DFT results

MgZnHgTe3 [Imm2] / rev-vdW-DF2 / calculated band-gap energy: 0.6 eV
NbW2CrAsP [Pm, #6], (2+2) SL / rev-vdW-DF2 / calculated band-gap energy: 0.0 eV
CsRbSe [P4/nmm], 3 + 3 superlattice / DFT (PBEsol) / mean atomic volume: 45 Å3/atom
GaAlS3 [Cc, #9] / WC / direction-averaged hole mass mh (harmonic mean): 1.538 m₀